Calculated properties

According to r2SCAN+rVV10, the (100) surface of rock-salt LaAs in Fm-3m has a surface energy of 0.8 J m-2. According to r2SCAN meta-GGA, the (1 1 1) TlSr₁₆Bi₈Sc₆RhO₄₈ surface in P1̄ (remark: may be polar) has a surface energy of 1.2 J m-2.